Simulation summary

DFT (PBEsol) gives Ge5SiN8 (F-43m) (-1% biaxial strain in the (001) plane) an effective mass of electrons of 0.36 m_0. DFT (r2SCAN) gives zinc pyroarsenate (Zn2As2O7) (C2/m) (+2% uniaxial strain along [010]) a lattice constant a of 6.605 Å, a b-axis length of 8.651 Å, a c lattice constant of 4.769 Å, a ρ of 4.937 g/cm³, a ⟨d_NN⟩ of 1.754 Å and a minimum distance from O to its nearest neighbors of 1.686 Å. vdW-DF-cx predicts that a sheet of MgI2 (+1.6% uniaxial strain in its plane, at right angles to a shortest lattice vector) (remark: without LO-TO splitting) has a highest phonon wavenumber at q = 0 (without LO–TO splitting) of 302 cm⁻¹. SCAN predicts that ZrWGe (P3m1) has a ΔE_f of 0.10 eV atom⁻¹. DFT (r2SCAN) predicts that the Co-Ru-Al compound CoRuAl (F-43m) has a density of states N(E) averaged over approximately E_F ± 0.2 eV of 0.700 states/eV per atom, a spin polarization around the Fermi energy of -47.01 % and a maximum atom-resolved spin moment of 2.010 μ_B. optB88-vdW predicts that TaPtSe4 (P2/m) (at 1 GPa) has a density of states N(E) averaged over approximately E_F ± 0.2 eV of 0.579 states/eV per atom. DFT (r2SCAN) predicts that a 2D slab of zirconium disulphide (ZrS2) (+2% biaxial strain in its plane) has an EA of 5.13 eV. PBE+U predicts that CsNaCoO2 (Cccm) has a maximum atom-resolved spin moment of 2.600 μ_B. MACE-MPA-0+D3(BJ) (machine-learned potential) predicts that rutile ZnF2 (P42/mnm) (+0.8% uniaxial strain along [100]) has an E_strain of 0.142 meV atom⁻¹ and a uniaxial stress (+ tensile, − compressive) of 0.478 GPa. MACE-MPA-0 (machine-learned potential) gives ZrGeSi2O8 (P3m1) a lowest zone-center optical phonon frequency (negative if imaginary) of -189.3 cm⁻¹. DFT (PBE) gives La2Mn5C4 (Fmmm) a net spin moment of 0.43 μ_B/atom. hybrid DFT (HSE06) gives InAlSb2 (P-4m2) a theoretical smallest valence-to-conduction band gap at the same k-point of 0.953 eV.